DFT results

CuAu-ordered GaAlN2 in P-4m2, +2.4% biaxial strain in the (001) plane; LAK; CBM effective mass: 0.26 m_0
CaMg2N2 in P-3m1; PBE+D3; CBM effective mass: 0.20 m_0
zinc blende BN, +1% biaxial strain in the (111) plane; WC; CBM effective mass: 0.38 m_0
cubic Rb₂S, at 4 GPa; DFT-LDA; CBM effective mass: 0.32 m_0
rock salt PbSe in Fm3̄m, cubic, +3% uniaxial strain along [001]; GGA-PBEsol (remark: doubtful: the gap is so narrow that the bands may be inverted); CBM effective mass: 0.11 m_0; vs expt.: unstrained PbSe (Fm-3m): electron mass = 0.07 m_e (300 K)
antifluorite Li₂Se; GGA-PBE; CBM effective mass: 0.37 m_0
3C-SiC, +0.8% uniaxial strain along [110]; GGA-PBEsol (remark: doubtful: differences from other cells or methods may come from unequal k-meshes, smearings or other settings); CBM effective mass: 0.29 m_0; vs expt.: unstrained SiC (zincblende, F-43m): electron mass = 0.31 m_e
GaB₂N₂P in I4̄m2, tetragonal, +2.4% biaxial strain in the (001) plane; GGA-PBEsol; CBM effective mass: 0.41 m_0
CaAgTeF in P4/nmm, tetragonal; GGA-PBEsol; CBM effective mass: 0.21 m_0
fluorite-type HgF₂, at 3 GPa; GGA-PBEsol; CBM effective mass: 0.27 m_0
Na₂HgO₂ in I4/mmm, tetragonal, -4.5% biaxial strain in the (001) plane; r²SCAN; CBM effective mass: 0.58 m_0
ScNiSb in F-43m, on the lattice of LuNiSb; DFT-LDA (remark: doubtful: the gap is so narrow that the bands may be inverted); CBM effective mass: 0.83 m_0
cubic Li₃Sb, -0.8% uniaxial strain along [110]; GGA-PBE (remark: doubtful: the result may have an error that comes from the set-up or the analysis); CBM effective mass: 0.36 m_0
cubic Li₂S, +2.4% biaxial strain in the (111) plane, other dimensions held; GGA-PBE; CBM effective mass: 0.41 m_0
CdPbSe₂ in P4̄m2, tetragonal; r²SCAN; CBM effective mass: 0.31 m_0
cubic diamond (C), -1.6% biaxial strain in the (001) plane; GGA-PBEsol; CBM effective mass: 0.39 m_0; vs expt.: unstrained C (diamond, Fd-3m): electron mass = 0.386 m_e (single crystal, conductivity, time-resolved cyclotron resonance)